First-principles data

bilayer 3R-MoS2 with stacking sequence AbA-BcB from bottom to top, sites labeled bottom to top, uppercase for anions, carriers induced equally by top and bottom gates, Fermi-Dirac occupations at 300 K, frozen geometry, potential in the vacuum above minus that below, each extrapolated to midway between the highest and lowest atoms | rev-vdW-DF2 with spin-orbit coupling (remark: the same calculation in r2SCAN+rVV10 missed its lab check) | potential step at a p-type carrier density of 3×10¹³ cm⁻² -47.1 mV | potential step at a p-type carrier density of 1×10¹³ cm⁻² -57.0 mV | potential step at a p-type carrier density of 0.3×10¹³ cm⁻² -61.0 mV | electrostatic potential jump in the absence of free carriers -62.8 mV | potential step at an n-type carrier density of 0.3×10¹³ cm⁻² -55.8 mV | potential step at an n-type carrier density of 1×10¹³ cm⁻² -43.2 mV